the gas-phase reaction MoO2Br2 + cyclo[NHSiH2NHSiH2] → MoO2(cyclo[NSiH2NHSiH2])Br + HBr, second reactant: a molecular model of a silazane ring of two Si; surface modeled: silicon nitride by transition-state theory with Eckart tunneling on r2SCAN-D4//ωB97X-D3(BJ) (remark: not checked against measurements; a structure keeps a stray imaginary mode) → base-10 logarithm of the limiting high-pressure rate constant k<sub>∞</sub> in cm³ molecule⁻¹ s⁻¹ at 100 °C -20.7, base-10 logarithm of the limiting high-pressure rate constant k<sub>∞</sub> in cm³ molecule⁻¹ s⁻¹ at 200 °C -19.5, base-10 logarithm of the limiting high-pressure rate constant k<sub>∞</sub> in cm³ molecule⁻¹ s⁻¹ at 300 °C -18.7, base-10 logarithm of the limiting high-pressure rate constant k<sub>∞</sub> in cm³ molecule⁻¹ s⁻¹ at 400 °C -18.1